{"formula": "H1 Mn2 O5 V1", "sg": "Pnma, no. 62", "xc": "r2SCAN+U shifted to the HSE06 gap", "refractive index n_a at 589 nm": 2.21, "n (E ∥ b, λ = 589 nm)": 2.16, "refractive index n_c at 589 nm": 2.21}
{"formula": "Cu3 F12 K2 Li1", "sg": "C2, no. 5", "xc": "r2SCAN meta-GGA", "hole effective mass along the b axis [m_e]": 12, "hole band mass in a direction inclined at 7° to [100] [m_e]": 12, "hole eff. mass (7° from ab-plane normal) [m_e]": 21}
{"formula": "Ni1 Si1 Zn1", "sg": "P4/nmm, no. 129", "xc": "r2SCAN meta-GGA", "σ_abs/V for a small spherical nanoparticle in water at λ = 400–700 nm [μm²/μm³]": 20, "σ_abs/V for a small spherical nanoparticle in water at λ = 700–1350 nm [μm²/μm³]": 6.3}
{"formula": "Ga3 Pt12 Si1", "sg": "P4/mmm, no. 123", "xc": "r2SCAN meta-GGA", "number of electrons in occupied 5d states per Pt atom": 8.9, "band center ε_5d − E_F of occupied Pt states [eV]": -3.56, "number of electrons in occupied 4s states per Ga atom": 1.3, "band center ε_4s − E_F of occupied Ga states [eV]": -6.69, "number of electrons in occupied 4p states per Ga atom": 2.1, "band center ε_4p − E_F of occupied Ga states [eV]": -4.98}
{"formula": "Pt4 Sc5 Si6", "sg": "Immm, no. 71", "xc": "r2SCAN meta-GGA", "N_3d(E_F) of Sc in states/(eV·Sc atom)": 0.48, "N_5d(E_F) of Pt in states/(eV·Pt atom)": 0.12, "N_3p(E_F) of Si in states/(eV·Si atom)": 0.12}
{"formula": "C3H7O2N", "sg": "P-1, no. 2", "xc": "r2SCAN+rVV10", "C24 [GPa]": -8.2, "C25 [GPa]": -2.6, "C26 [GPa]": -0.3, "C34 [GPa]": -0.4, "C35 [GPa]": 1.4, "C36 [GPa]": -0.2}
{"formula": "Ba3Ga2Sn4", "sg": "C2/m", "xc": "r2SCAN meta-GGA", "L*": 72, "CIELAB a* (+ red, − green)": 0.00, "CIELAB yellow-blue coordinate b*": -3, "chroma (C*_ab)": 3}
{"formula": "KInSiF6", "sg": "P312", "xc": "r2SCAN meta-GGA", "effective mass of holes in the a–b plane [m_e]": 3.2, "effective hole mass along the crystallographic c axis [m_e]": 2.5}
{"formula": "Cu1 Ir2 O6", "sg": "P4_2/mnm, no. 136", "xc": "r2SCAN+U", "DOS at E_F with SOC [per eV per atom]": 0.40}
{"formula": "Ba1 F6 Hg1 Ni1", "sg": "P-31c, no. 163", "xc": "r2SCAN+U", "number of electrons in occupied 5p states per Ba atom": 6.0, "centre of gravity of the occupied Ba 5p states with respect to the top of the valence band [eV]": -9.72, "number of electrons in occupied 5d states per Hg atom": 9.9, "centre of gravity of the occupied Hg 5d states with respect to the top of the valence band [eV]": -3.94, "number of electrons in occupied 3d states per Ni atom": 8.1, "centre of gravity of the occupied Ni 3d states with respect to the top of the valence band [eV]": -1.34}
{"formula": "Mg3Hg", "sg": "R32", "xc": "r2SCAN meta-GGA", "DOS at E_F with SOC [per eV per atom]": 0.36}
{"formula": "Cl4 Hg2 In1 Tl1", "sg": "P1, no. 1", "xc": "r2SCAN+rVV10", "effective mass of electrons at an angle of 7° to the normal of the ab plane [m_e]": 0.59, "effective mass m_n* for electrons 3° away from the a axis [m_e]": 0.95, "conduction-band effective mass at 9° to the b direction [m_e]": 2.8}